DFT results

DFT-r2SCAN predicts that C2SiTa4Zn (P-6m2) has a 400–700 nm absorption cross section per volume of a sphere in water in the small-particle limit of 14 μm²/μm³ and a 700–1350 nm absorption cross section per volume of a sphere in water in the small-particle limit of 4.5 μm²/μm³.

DFT-r2SCAN predicts that Ba3Ir4Sn4 (I-43m) has a 400–700 nm absorption cross section per volume of a sphere in water in the small-particle limit of 14 μm²/μm³ and a 700–1350 nm absorption cross section per volume of a sphere in water in the small-particle limit of 5.9 μm²/μm³.

DFT-r2SCAN predicts that AsRuTi (P-62m) has a 400–700 nm absorption cross section per volume of a sphere in water in the small-particle limit of 11 μm²/μm³ and a 700–1350 nm absorption cross section per volume of a sphere in water in the small-particle limit of 3.9 μm²/μm³.

DFT-r2SCAN gives CaGeNi2 (P63/mmc) a 400–700 nm absorption cross section per volume of a sphere in water in the small-particle limit of 28 μm²/μm³ and a 700–1350 nm absorption cross section per volume of a sphere in water in the small-particle limit of 6.4 μm²/μm³.

DFT-r2SCAN predicts that In5NiY3 (P-62m) has a 400–700 nm absorption cross section per volume of a sphere in water in the small-particle limit of 13 μm²/μm³ and a 700–1350 nm absorption cross section per volume of a sphere in water in the small-particle limit of 4.5 μm²/μm³.

DFT-r2SCAN gives Ho4Ir7Ge6 (Im-3m) a 400–700 nm absorption cross section per volume of a sphere in water in the small-particle limit of 7.9 μm²/μm³ and a 700–1350 nm absorption cross section per volume of a sphere in water in the small-particle limit of 2.9 μm²/μm³.

DFT-r2SCAN predicts that AgBa2Mg (Cmcm) has a 400–700 nm absorption cross section per volume of a sphere in water in the small-particle limit of 33 μm²/μm³ and a 700–1350 nm absorption cross section per volume of a sphere in water in the small-particle limit of 7.0 μm²/μm³.

DFT-r2SCAN predicts that MgPd14Sn (P4/mmm) has a 400–700 nm absorption cross section per volume of a sphere in water in the small-particle limit of 18 μm²/μm³ and a 700–1350 nm absorption cross section per volume of a sphere in water in the small-particle limit of 3.7 μm²/μm³.

DFT-r2SCAN gives ordered Hf2.5Ti2.5Si3 (Amm2) a 400–700 nm absorption cross section per volume of a sphere in water in the small-particle limit of 13 μm²/μm³ and a 700–1350 nm absorption cross section per volume of a sphere in water in the small-particle limit of 4.5 μm²/μm³.

DFT-r2SCAN gives C2SSe2Y6 (C2/m) a 400–700 nm absorption cross section per volume of a sphere in water in the small-particle limit of 17 μm²/μm³ and a 700–1350 nm absorption cross section per volume of a sphere in water in the small-particle limit of 13 μm²/μm³.

DFT-r2SCAN gives AuFrTl2 (Cmcm) a 400–700 nm absorption cross section per volume of a sphere in water in the small-particle limit of 17 μm²/μm³ and a 700–1350 nm absorption cross section per volume of a sphere in water in the small-particle limit of 9.8 μm²/μm³.

DFT-r2SCAN predicts that Pd4PtSn10 (R-3m) has a 400–700 nm absorption cross section per volume of a sphere in water in the small-particle limit of 14 μm²/μm³ and a 700–1350 nm absorption cross section per volume of a sphere in water in the small-particle limit of 5.4 μm²/μm³.

r²SCAN+rVV10 gives orthorhombic black P a 400–700 nm absorption cross section per volume of a sphere in water in the small-particle limit of 4.0 μm²/μm³ and a 700–1350 nm absorption cross section per volume of a sphere in water in the small-particle limit of 0.71 μm²/μm³.

r²SCAN+rVV10 predicts that Bi3Sr (Immm) has a 400–700 nm absorption cross section per volume of a sphere in water in the small-particle limit of 15 μm²/μm³ and a 700–1350 nm absorption cross section per volume of a sphere in water in the small-particle limit of 3.6 μm²/μm³.

DFT-r2SCAN gives AsLiYb (Pnma) a 400–700 nm absorption cross section per volume of a sphere in water in the small-particle limit of 5.3 μm²/μm³ and a 700–1350 nm absorption cross section per volume of a sphere in water in the small-particle limit of 5.7 μm²/μm³.

DFT-r2SCAN gives CoNi (C2/m) a 400–700 nm absorption cross section per volume of a sphere in water in the small-particle limit of 11 μm²/μm³ and a 700–1350 nm absorption cross section per volume of a sphere in water in the small-particle limit of 3.6 μm²/μm³.